{"formula": "Ba2 Ir1 Pt1 Sb2", "sg": "P-6m2", "xc": "DFT (r2SCAN)", "density of states within about 0.2 eV of the Fermi level [states/eV per atom]": 0.840, "shear modulus (Hill average) [GPa]": 25.18, "Young's modulus (Hill average) [GPa]": 67.23, "elastic constant C11 [GPa]": 132.6, "elastic constant C12 [GPa]": 89.06, "elastic constant C13 [GPa]": 32.81}